| Crystal | Symmetry | System | Theory | Remark | Result |
|---|---|---|---|---|---|
| PrNiB | P4/nmm, No. 129 | H_i | r2SCAN | in a cell of 12 atoms | Eb of one added H atom 0.75 eV; lattice volume expansion due to a single hydrogen interstitial -3.3 Å^3 |
| diaspore (aluminium oxide hydroxide) | - | (100)-oriented surface | r2SCAN | - | VBM depth below vacuum 6.95 eV |
| Cu3S2 | R-3m, No. 166 | - | r2SCAN, harmonic | - | lowest optical phonon frequency ω_opt(Γ) in r2SCAN (< 0 if imaginary) 29 cm-1; highest zone-centre mode frequency from r²SCAN, neglecting LO–TO splitting 334 cm-1; ω_min at cell-doubling q-points (r2SCAN, negative if imaginary) 17 cm-1; r²SCAN minimum phonon frequency (negative if imaginary, otherwise set to 0) 0 cm-1; highest phonon frequency calculated with r2SCAN 334 cm-1; mean phonon wavenumber at the r²SCAN level 165 cm-1 |
| CdClF | R-3m, No. 166 | (0001)-oriented surface | HSE06, as a correction to r2SCAN+rVV10 | - | HSE06 ionisation potential (IP) 9.05 eV; depth of the HSE06 conduction band edge below the vacuum level at the most stable surface 4.42 eV |
| Ti4Os7IrSi4 | P-43m | - | r2SCAN | - | V/N 13.5 Å³ per atom |
| plumbous oxide | P4/n, No. 85 | (001)-oriented surface | HSE06, as a correction to r2SCAN+rVV10 | - | HSE06 ionisation potential (IP) 4.46 eV; depth of the HSE06 conduction band edge below the vacuum level at the most stable surface 2.40 eV |
| Tl4AlBr3Cl4 | P63, No. 173 | - | r2SCAN+rVV10 | - | formation energy -1.30 eV atom⁻¹ |
| CaMn7O12 | Im-3, No. 204 | - | r2SCAN | - | calculated density 5.14 g/cm³; energy relative to the most stable decomposition products -8 meV atom⁻¹; cohesive energy per atom 5.17 eV atom⁻¹; electronic density of states at the Fermi level N(EF) 0.13 per eV per atom |
| Y4C7 | P21/c, No. 14 | - | HSE06 | - | computed smallest valence-to-conduction band separation at the same k-point 0.65 eV; computed E_gap with SO coupling 0.27 eV |
| AlBF6 | Fm-3m, No. 225 | (111)-oriented surface | r2SCAN | perhaps lowered by a distortion | γ_surf 0.21 J/m2 |
| Pt6AlSn5 | P-62m, No. 189 | - | r2SCAN | - | bulk modulus 146 GPa |
| PrSiC6 | P6/mmm, No. 191 | (0001)-oriented surface | r2SCAN+D4 | - | γ_surf 0.19 J/m2 |